Calculated properties

DFT (r2SCAN) predicts that Ni3Pt7(510) surface in No. 12 has an electron work function of 5.29 eV.

DFT (r2SCAN) gives Zr2InC(10-14) surface in No. 166 an electron work function of 3.74 eV.

r2SCAN+rVV10 predicts that Cd3AsTe2(100) surface in No. 36 has an electron work function of 5.64 eV.

r2SCAN+rVV10 predicts that Ba2AgO3(001) surface in No. 71 has an electron work function of 2.21 eV.

DFT (r2SCAN) predicts that L12 LaPb3(110) surface in No. 221 has an electron work function of 3.68 eV.

DFT (r2SCAN) gives the (110) surface of Ti3Pt in Pm-3n an electron work function of 3.79 eV.

DFT (r2SCAN) predicts that OsSi2(001) surface in No. 12 has an electron work function of 5.01 eV.

DFT (r2SCAN) gives TiTa3Si2(112) surface in No. 65 an electron work function of 4.11 eV.